Calculated properties

Q: What does MACE-MPA-0 (machine-learned potential) give for CaMgZn2Al (space group I-4m2)?
A: The volume is 21.0 A^3/atom.

Task: estimate the PBEsol result for triclinic Au1 Cu2 Ga3 Sn3 Zr3 (space group P-1).
Answer: volume 17.9 A^3/atom